First-principles data

Within WC, Cl substituting for Se in Y2CSe (space group P63/mmc) (1 in 8) (remark: doubtful: it includes the strain energy of another functional's geometry) is found to have a substitutional energy of -0.55 eV.
Within SevenNet-0 (machine-learned potential), orthorhombic CoRu₅Ni₂Cu₆ (space group No. 38) is found to have an E_form of 0.19 eV atom⁻¹.
tetragonal BaIrNiAs₂ (100) (space group No. 119) (6.0 Å film) was studied in rev-vdW-DF2, where its workfunction equals 3.64 eV.
Within HSE, substitutional Se on the Be site in β-beryllium oxide (1 in 16) is found to have a substitutional energy of 10.75 eV.
triclinic KHSe₃ (100) (space group No. 2) (18.9 Å film) was studied in HISS, where its ionisation energy equals 5.58 eV.
orthorhombic RbHg₂InTe₄ (space group No. 23) was studied in GGA-PBEsol, where its cell volume per atom equals 37.1 Å3/atom.
Within HSE, orthorhombic TiNb₂Mo₃ (010) (space group No. 35) (4.5 Å film) is found to have a calculated band gap of 0.00 eV.
A neutral Cd vacancy (site 3 of 4) in MgCd2ZnO4 (space group P3m1) (48-atom cell) was studied in r²SCAN (remark: doubtful: the moment doesn't fit the electron count, so bands are partly filled on this k-mesh), where its net magnetic moment of the simulation cell (spin only) equals 1.724 Bohr magnetons and its largest atomic spin magnetic moment equals 0.409 Bohr magnetons.
Neutral H in an interstitial position in monoclinic ordered Rb₁.₅K₀.₅ZnGe (space group No. 6) (32-atom cell, from the pure elements) was studied in PET-OMat-S (machine-learned potential), where its E_form equals 0.18 eV.
Within rev-vdW-DF2, a neutral Te-site vacancy in monoclinic ordered HfS₀.₅Se₁.₂₅Te₀.₂₅ (space group No. 6) (48-atom cell) is found to have a largest atomic spin magnetic moment of 0.011 Bohr magnetons.
Within r²SCAN, tetragonal YNb₂Ru₃ (space group No. 123) is found to have an E_form of -0.35 eV atom⁻¹.
Within GGA-PBEsol, monoclinic ordered LiMg₀.₅Cd₁.₅ScTe₄ (space group No. 5) is found to have a cell volume per atom of 33.3 Å3/atom.
Within r²SCAN, the (001) surface of VNiGe (space group P21/m) (20.1 Å film) is found to have a surface energy per unit area of 2.79 J/m².
Within PET-MAD-S 1.6 (machine-learned potential), Pd2CuAl3 (space group P4/mmm) is found to have a G_VRH of 55.56 GPa, a Young's modulus E in the Hill approximation of 146.9 GPa, a stiffness matrix element C11 of 167.7 GPa, a stiffness matrix element C12 of 122.6 GPa, a stiffness matrix element C13 of 120.0 GPa and a stiffness matrix element C33 of 177.8 GPa.
Within BEEF-vdW, a neutral Zn-site vacancy in tetragonal Zr₃AgZn₂ (space group No. 123) (24-atom cell, from the pure elements) (remark: doubtful: it includes the strain energy of another functional's geometry) is found to have an E_form of 1.68 eV.
Within HSE, the (110) surface of Cd2OTe (space group I-42d) (8.2 Å film) (remark: doubtful: it includes the strain energy of another functional's geometry) is found to have a surface energy per unit area of 0.36 J/m².
rhombohedral ordered In₀.₂Ga₀.₈P (112̄0) (space group No. 160) (3.9 Å film) was studied in GGA-PBEsol, where its surface energy per unit area equals 0.64 J/m².
Within EAM (force field), triclinic Ta₁₂MoW₅ (space group No. 2) (close pair) is found to have a defect pairing energy (negative when pairing is favourable) of -0.010 eV.
K4CuP2 (space group R-3m) was studied in N12, where its calculated band gap equals 0.00 eV.
Substitutional Ga on the Cd site in tetragonal ordered Mg₀.₂₅Cd₀.₂₅Hg₀.₅Se (space group No. 121) (1 in 4) was studied in r²SCAN, where its cell parameter a equals 6.114 Å, its lattice constant c equals 12.18 Å, its average distance from the dopant site to its 4 nearest neighbors equals 2.467 Å and its change in average atomic volume equals -0.194 %.
trigonal CaInGaF₆ (space group No. 149) was studied in GGA-PBEsol, where its E_form equals -2.82 eV atom⁻¹.
Within r²SCAN+rVV10, monoclinic ordered Sn₀.₂Ge₀.₈Te (010) (space group No. 8) (6.3 Å film) is found to have an ionisation energy of 4.77 eV.
orthorhombic BaCu₂Al (010) (space group No. 59) (10.4 Å film) was studied in r²SCAN, where its surface energy per unit area equals 0.95 J/m².
tetragonal Zr₄CoPd (110) (space group No. 124) (9.1 Å film) was studied in r²SCAN, where its mean nearest-neighbor separation equals 2.642 Å, its film thickness t from the outermost nuclear positions equals 8.354 Å and its smallest interatomic separation equals 2.414 Å.